HISS run on Cu3V [Pm-3m, no. 221] finished: electronic DOS in a window of about ±0.2 eV centered on the Fermi energy = 0.367 states/eV per atom, near-E_F spin polarization = 3.09 %, G_Hill = 33.56 GPa, Young's modulus (Voigt–Reuss–Hill average) = 90.72 GPa, c11 = 124.3 GPa, c12 = 90.62 GPa
HSEsol run on AlWNb [Imma, no. 74] finished: electronic DOS in a window of about ±0.2 eV centered on the Fermi energy = 0.478 states/eV per atom
r²SCAN run on PdPt3Si2 [Cm, no. 8] finished: electronic DOS in a window of about ±0.2 eV centered on the Fermi energy = 0.451 states/eV per atom, free-carrier plasma energy averaged over all directions = 6.384 eV, orientationally averaged ρλ figure of merit = 10.05 10⁻¹⁶ Ω m²
r²SCAN run on Bi4AlIn3 [Pm, no. 6] finished: electronic DOS in a window of about ±0.2 eV centered on the Fermi energy = 0.031 states/eV per atom
PBEsol run on ScZrLiZn [P4mm] finished: electronic DOS in a window of about ±0.2 eV centered on the Fermi energy = 1.096 states/eV per atom, mean magnitude of the group velocity on the Fermi surface = 1.565 10⁵ m/s, G_Hill = 19.74 GPa, Young's modulus (Voigt–Reuss–Hill average) = 52.98 GPa, c11 = 75.97 GPa, c12 = 64.64 GPa
HSE06 run on Pd2ZrSr [P4/mmm, no. 123] finished: electronic DOS in a window of about ±0.2 eV centered on the Fermi energy = 0.517 states/eV per atom, mean magnitude of the group velocity on the Fermi surface = 4.773 10⁵ m/s
r2SCAN+SOC run on TaNb3AsBi3 [Pmm2, no. 25] finished: electronic DOS in a window of about ±0.2 eV centered on the Fermi energy = 0.259 states/eV per atom
r²SCAN run on Ti2CSi [P63/mmc] (remark: doubtful) finished: electronic DOS in a window of about ±0.2 eV centered on the Fermi energy = 0.371 states/eV per atom
rVV10 run on GaIrMgSr [R3m, no. 160] finished: electronic DOS in a window of about ±0.2 eV centered on the Fermi energy = 0.608 states/eV per atom
LDA run on B2 RuV [Pm-3m, no. 221], ε_biax = +3% in the (110) plane, all other strains zero finished: electronic DOS in a window of about ±0.2 eV centered on the Fermi energy = 1.876 states/eV per atom, mean magnitude of the group velocity on the Fermi surface = 2.646 10⁵ m/s
r2SCAN-L run on CoSnSi [P21/m] finished: electronic DOS in a window of about ±0.2 eV centered on the Fermi energy = 0.349 states/eV per atom
HSE06 run on ZrHf3N [Pm-3m, no. 221] finished: electronic DOS in a window of about ±0.2 eV centered on the Fermi energy = 0.735 states/eV per atom, G_Hill = 85.51 GPa, Young's modulus (Voigt–Reuss–Hill average) = 215.6 GPa, c11 = 236.6 GPa, c12 = 106.9 GPa, c44 = 102.9 GPa